Calculated properties

- Pb3Ba on top of ZrO2: r2SCAN with HSE06 band edges (remark: a learned potential made the glass; doubtful) p-type Schottky barrier height 4.273 eV
- amorphous Hf0.7Ta0.3O2.15 on 4H-SiC: r2SCAN with hybrid band edges (remark: a learned potential made the glass) VBO (barrier for holes) 2.064 eV
- Pt3Sr on top of Al2O3: r2SCAN with HSE06 band edges (remark: a learned potential made the glass; doubtful) p-type Schottky barrier height 4.691 eV
- crystalline Nb3MoC4 on amorphous Al2O3 with 7 O/nm² between them: r2SCAN with HSE06 band edges (remark: a learned potential made the glass; doubtful) p-type Schottky barrier height 3.687 eV